Formula & Space group & Case & Method & Remark & Result \\
\hline
Rh2Pd7 & P-31m & neutral Rh-on-Pd antisite (next to 6 Pd and 6 Rh), 27-atom cell, Pd-rich & rev-vdW-DF2 & doubtful: it includes the strain energy of another functional's geometry & E$_{form}$ -0.1 eV \\
B1 Cr1 W1 & Immm, No. 71 & - & BLYP & doubtful: it includes the strain energy of another functional's geometry & ΔH$_{f}$ -0.2 eV per atom \\
Pt1 Ru3 Si4 Y2 & P-4m2, No. 115 & neutral ruthenium-site vacancy (site 1 of 3), calculated in a cell of 30 atoms & r2SCAN-L & - & DOS within ~0.4 eV of E$_{F}$ 0.474 states/eV per atom \\
CuNi3Sn2Sb & Cm & neutral Cu vacancy, 35-atom cell & DFT-r2SCAN & - & DOS within ~0.4 eV of E$_{F}$ 0.453 states/eV per atom \\
Ge1 N2 O1 Si1 & Cc, No. 9 & (010) surface plane, 5.6 Å slab & DFT-HSE06 & - & calculated electronic band gap 3.5 eV \\
Cu4 Mn1 Sc5 & P4/mmm, No. 123 & - & HISS & - & calculated electronic band gap 0.0 eV \\
KNa2VO4 & - & (100) film, about 14 Å thick (on the ordered crystal's own axes) & vdW-DF3-opt2 & - & ionisation energy 6.3 eV \\
PtSSe & Cm & sheet, 1 layer & HSE06+D3 & - & mean NN distance 2.422 angstrom; thickness d from the bottommost to the topmost atom 2.544 angstrom; a 3.592 angstrom; lattice constant b 6.223 angstrom \\
3R-CuInO$_{2}$ & - & substitutional iridium impurity at the copper site, 1-in-13 replacement & DFT-r2SCAN & - & a 3.305 angstrom; c-axis lattice parameter 17.40 angstrom; average nearest-neighbor distance at the 2-coordinate dopant site 1.917 angstrom; per-atom volume change ΔV/V$_{0}$ 0.367 % \\
Ag6 Al1 Ga1 Mg8 & I4/mmm, No. 139 & - & SevenNet-l3i5 (machine-learned potential) & doubtful: the cell and its end members may not have kept one structure & energy of mixing ΔE$_{mix}$ (reference states: Mg$_{4}$Ag$_{3}$Ga and Mg$_{4}$Ag$_{3}$Al, both in space group P4/mmm) 0.976 meV/atom \\
Rh3 V1 & P6$_{3}$/mmc, No. 194 & neutral nitrogen at an interstitial site, 24-atom supercell, V-rich conditions & DFT-PBEsol & - & E$_{form}$ 0.8 eV \\
antiperovskite Fe$_{3}$ZnC & - & - & DFT-r2SCAN & - & a 3.816 angstrom \\